First-principles data

Compound & System & Method & Hole eff. mass (directional harmonic avg.) [mₑ] & Strain energy per atom [meV/atom] & Mean in-plane stress (σ$_{xx}$ + σ$_{yy}$)/2 (negative in compression) [N/m] \\
\hline
Bi2Te2Se & sheet, -0.75% biaxial strain in its plane & PBE+rVV10L & 0.337 & 0.903 & -0.580 \\